According to DFT (PBEsol), tetragonal Mo₂RhNi (I4/mmm, #139) has a lowest ω_opt(Γ) (< 0 if imaginary) of 143.2 cm-1.
At the MACE-MPA-0 (machine-learned potential) level, orthorhombic LaAuZn₂ (Cmcm, #63) shows a lowest ω_opt(Γ) (< 0 if imaginary) of 50.07 cm-1.
At the DFT (PBEsol) level, orthorhombic Co₃Ni (Pmmn, #59) shows a lowest ω_opt(Γ) (< 0 if imaginary) of 151.5 cm-1.
At the DFT (PBEsol) level, ScNbGe (I4/mmm) shows a lowest ω_opt(Γ) (< 0 if imaginary) of 110.2 cm-1.
At the DFT (PBEsol) level, Hg5SeTe4 (Cm) (remark: doubtful: it relaxed to a cell whose proportions differ from the given one's by over 8%) shows a lowest ω_opt(Γ) (< 0 if imaginary) of 16.01 cm-1.
According to DFT (PBEsol), TiNb3C2P2 (P3m1) has a lowest ω_opt(Γ) (< 0 if imaginary) of 134.5 cm-1.
At the DFT (PBEsol) level, orthorhombic Ba₃In₂Ge₂ (Immm, #71) shows a lowest ω_opt(Γ) (< 0 if imaginary) of 41.60 cm-1.
According to WC, tetragonal Sr₃Ca₄ (I4/mmm, #139) has a lowest ω_opt(Γ) (< 0 if imaginary) of 50.83 cm-1.
At the rVV10 level, monoclinic Zr₂Sn₃S₇Se₃ (Cm, #8) shows a lowest ω_opt(Γ) (< 0 if imaginary) of 40.66 cm-1.
According to MACE-MPA-0 (machine-learned potential), monoclinic Ca₂Mn₂P₂N (C2/m, #12) has a lowest ω_opt(Γ) (< 0 if imaginary) of 118.4 cm-1.
According to SevenNet-0 (machine-learned potential), rhombohedral Mg₂CdZn₂Se₅ (R3m, #160) has a lowest ω_opt(Γ) (< 0 if imaginary) of 26.47 cm-1.
According to hybrid DFT (HSE06), tetragonal RuNbO₄ (P-42₁m, #113) has a lowest ω_opt(Γ) (< 0 if imaginary) of -1060 cm-1.
At the DFT (PBEsol) level, monoclinic La₂AgSi (P2₁/m, #11) shows a lowest ω_opt(Γ) (< 0 if imaginary) of 55.34 cm-1.
At the MACE-MPA-0 (machine-learned potential) level, orthorhombic V₂Ni₃ (Cmcm, #63) shows a lowest ω_opt(Γ) (< 0 if imaginary) of 120.8 cm-1.
At the DFT (PBEsol) level, monoclinic BaO₄ (C2/c, #15) shows a lowest ω_opt(Γ) (< 0 if imaginary) of 30.80 cm-1.
According to PET-OMat-S (machine-learned potential), rhombohedral FePt₃Ni₃ (R3m, #160) has a lowest ω_opt(Γ) (< 0 if imaginary) of 40.11 cm-1.
At the DFT (PBEsol) level, monoclinic MgCuInTe₃ (Cm, #8) shows a lowest ω_opt(Γ) (< 0 if imaginary) of 40.73 cm-1.
According to PET-OMat-S (machine-learned potential), tetragonal VNbO₄ (P-42₁m, #113) has a lowest ω_opt(Γ) (< 0 if imaginary) of 85.91 cm-1.
According to DFT (PBEsol), monoclinic CaNi₂In₂ (C2/m, #12) has a lowest ω_opt(Γ) (< 0 if imaginary) of 111.8 cm-1.
According to PET-MAD-S 1.6 (machine-learned potential), LaYBi (P4/nmm) has a lowest ω_opt(Γ) (< 0 if imaginary) of 52.92 cm-1.
At the DFT (PBEsol) level, tetragonal MgSc₅Ni₄ (P4/mmm, #123) shows a lowest ω_opt(Γ) (< 0 if imaginary) of 59.21 cm-1.
According to DFT (PBEsol), tetragonal Y₅Cu₄Ga (P4/mmm, #123) has a lowest ω_opt(Γ) (< 0 if imaginary) of 46.77 cm-1.
According to MACE-MPA-0 (machine-learned potential), LuCoH3 (Cmcm) has a lowest ω_opt(Γ) (< 0 if imaginary) of 84.51 cm-1.
According to DFT (PBEsol), orthorhombic Au₈Ag₃Al₂ (Cmmm, #65) has a lowest ω_opt(Γ) (< 0 if imaginary) of 31.09 cm-1.